Computed values

Within DFT (LDA), strontium magnesium nitride (Sr3MgN) [Pm-3m] is found to have an electronic density of states near the Fermi level (within about 0.4 eV) of 0.822 states/eV per atom. Within DFT-HSE06, Ge substituting for P (next to 3 Al and 1 Ga) in Ga5Al3N6P2 [Cm] (1 in 4) is found to have an electronic density of states near the Fermi level (within about 0.4 eV) of 0.025 states/eV per atom. V_Zr⁰ in magnesium scandium zirconium oxide (MgSc2ZrO) [P4/mmm] (40-atom host supercell) was studied in BLYP, where its electronic density of states near the Fermi level (within about 0.4 eV) equals 0.738 states/eV per atom. Within WC, TiPdIn [P-62m] is found to have an electronic density of states near the Fermi level (within about 0.4 eV) of 0.787 states/eV per atom. V_Ir⁰ (next to 6 Ca and 3 Sn) in Ca-Ir-Sn compound CaIrSn [P31m] (27-atom host supercell) was studied in AM05, where its electronic density of states near the Fermi level (within about 0.4 eV) equals 0.501 states/eV per atom. Within DFT-HSE06, Sr7CaRu4Ga4 [R3m] is found to have an electronic density of states near the Fermi level (within about 0.4 eV) of 0.569 states/eV per atom and a mixing energy relative to Sr2RuGa and Ca2RuGa in the R3m structure of 0.376 meV atom⁻¹. Within DFT-r2SCAN, He_i⁰ in lanthanum copper oxide (LaCu2O4) [I4_1/a] (28-atom host supercell) (remark: doubtful: the cells may differ in a second way, such as a distortion that only some of them made, so their differences needn't come from the stated change) is found to have an electronic density of states near the Fermi level (within about 0.4 eV) of 0.157 states/eV per atom, a spin polarization ratio near the Fermi energy of 55.90 % and a largest local spin magnetic moment μ_spin of 0.547 μB. Within DFT-HSE06, V_Sc⁰ in Y-Sc-Au compound Y2ScAu2 [P4/mbm] (30-atom host supercell) is found to have an electronic density of states near the Fermi level (within about 0.4 eV) of 0.822 states/eV per atom. Within DFT-HSE06, Se_N (site 3 of 4) in C3Hf5N4Zr2 [Cm] (1/12 substitution) is found to have an electronic density of states near the Fermi level (within about 0.4 eV) of 0.209 states/eV per atom. Within DFT-HSE06, Ca_Ba in Ba-Y-In compound BaYIn2 [P4/mmm] (1/8 substitution) is found to have an electronic density of states near the Fermi level (within about 0.4 eV) of 0.532 states/eV per atom. N_i⁰ in Sr-Au-Cu-Ga compound Sr2Au3CuGa4 [C222] (30-atom host supercell) was studied in vdW-DF2, where its electronic density of states near the Fermi level (within about 0.4 eV) equals 0.407 states/eV per atom. Within TM, scandium iridium boride (Sc2Ir6B) [Fm-3m] is found to have an electronic density of states near the Fermi level (within about 0.4 eV) of 0.480 states/eV per atom. Ru_Mn in Heusler Co2MnSi (1/8 substitution) was studied in DFT-HSE06, where its electronic density of states near the Fermi level (within about 0.4 eV) equals 0.219 states/eV per atom, its spin polarization ratio near the Fermi energy equals 48.64 %, its M_tot per cell equals 41 μB and its largest local spin magnetic moment μ_spin equals 3.516 μB. W_Ga in B2 CoGa (1/16 substitution) was studied in DFT-PBEsol, where its electronic density of states near the Fermi level (within about 0.4 eV) equals 0.607 states/eV per atom, its spin polarization ratio near the Fermi energy equals 18.89 %, its M_tot per cell equals 5.076 μB and its largest local spin magnetic moment μ_spin equals 0.408 μB. C_i⁰ in Sr-Mg-In compound Sr2MgIn7 [P-4m2] (30-atom host supercell) was studied in r2SCAN+SOC, where its electronic density of states near the Fermi level (within about 0.4 eV) equals 0.302 states/eV per atom. Within BEEF-vdW, Bi_Se in silver indium selenide (AgInSe2) [R-3m] (12.5% Bi-doped) is found to have an electronic density of states near the Fermi level (within about 0.4 eV) of 0.325 states/eV per atom.